{"formula": "SnSSe", "sg": "P-3m1", "xc": "LDA", "V/N [Å³/atom]": 23.0}
{"formula": "ordered Ge0.75Si0.25", "sg": "R-3m, #166", "case": "(0001) in-plane biaxial strain of +0.5%", "xc": "PBE", "remark": "doubtful: the gap is so narrow that the bands may be inverted", "m_e* [mₑ]": 0.06}